Simulation summary

* aniline adsorbed on bare θ-TaN(0001), ending in Ta, coverage 1.12 per nm², intact: vdW-DF2 (remark: the surface is metastable, as it has a lower form) shortest bond from adsorbate C to surface Ta 2.20 Å